{"compound": "monoclinic gallium oxide", "system": "Ga-site Fe (Fe_{Ga}), Ga site in a shell of 6 O, mean radius 2.00 Å, charge states 0 and -1 with net moments of 5 μB and 4 μB respectively", "method": "HSE06", "remark": "this level is far from its measurements", "charge-state transition level (-/0) referenced to the VBM [eV]": 3.76, "charge-state transition level (-/0) under the CBM [eV]": 0.45, "measured": "Ga2O3 (β, C2/m): defect level below the conduction band = 860 meV (for Fe, deep acceptor, temperature-dependent Hall effect), defect level below the conduction band = 0.8 eV (single crystal, for Fe, acceptor, Fe on Ga site, E2 electron trap, approximate)"}
{"compound": "Y-doped wurtzite GaN with Y on 8.33% of cation sites", "system": "no applied stress, one quasirandom Ga44Y4N48 supercell, single-domain homogeneous reversal by way of the h-BN-type structure", "method": "HSE06 on r2SCAN+rVV10 geometries", "calculated energy gap (at the transition state) [eV]": 2.6}